Calculations on KCaAs (space group P4/nmm) with MACE-MPA-0 (machine-learned potential) yield a cell volume per atom of 33.0 Å³ per atom.
With SCAN, we obtain for BeTe (space group F-43m) (-0.5% uniaxial strain along [001]) an energy relative to the unstrained structure of 0.166 meV/atom and a uniaxial stress (+ tensile, − compressive) of -0.405 GPa.
Calculations on ZnCdP4 (space group Pc) with r²SCAN yield a density of 3.895 g/cm³, a nearest-neighbor distance averaged over all atoms of 2.266 Å, a length of lattice vector a of 5.112 Å, a lattice constant b of 5.263 Å, a lattice constant c of 9.564 Å and an angle between the a and c axes of the conventional cell of 91.30 deg.
Calculations on Ta4AgPd5 (space group Cmmm) with PET-OMat-S (machine-learned potential) yield a B_0 of 172 GPa.